First-principles data

compound	space group	case	functional	remark	result
Cu2O	Pn-3m	(1 1 1) surface, 5.0 Å film	DFT (PBE)	-	mean distance to the closest neighbouring atom 1.859 Å; slab thickness between the outermost nuclei 4.043 Å; minimum distance between any two atoms 1.837 Å
fluorite-type CoSi2	-	(1 1 1) surface, 12.2 Å film	DFT (PBEsol)	doubtful: it includes the strain energy of another functional's geometry	surface energy γ 1.7 J/m2
PtSe4Sn	P2/c	atomically thin sheet, 1 layer	r2SCAN+rVV10	-	VBM depth below vacuum 6.2 eV
GaInPSb	P3m1	(11-20) surface, 4.3 Å film	r2SCAN meta-GGA	doubtful: it includes the strain energy of another functional's geometry	surface energy γ 0.3 J/m2
Ba2I2O	Ibam	Te-on-I substitution, 25% Te	DFT (PBE)	-	cell length a 7.783 Å; b lattice parameter 13.99 Å; c 6.806 Å; avg. dopant–NN distance (10 neighbors) 3.867 Å; change in cell volume per atom -0.234 %
Ge3Si5	Pmm2	Bi-on-Ge substitution (site 2 of 2), under +1.5% of biaxial strain in the (001) plane, 1 in 12	PET-OMAD-S (machine-learned potential)	-	substitution energy 1.3 eV
pyrochlore La2O7Ti2	-	neutral Li in an interstitial position, 44-atom cell, from the pure elements	PET-OMat-S (machine-learned potential)	-	energy of formation -0.8 eV
MoS4W	R3m	Ta-on-Mo substitution, 1 in 4	PBE+D3(BJ)	-	cell length a 3.182 Å; c 35.46 Å; avg. dopant–NN distance (6 neighbors) 2.430 Å; change in cell volume per atom 0.068 %